Q: What does r2SCAN give for Mg2Ni3Pt(100) [Cmcm, no. 63]?
A: The surface energy γ is 1.74 J m⁻².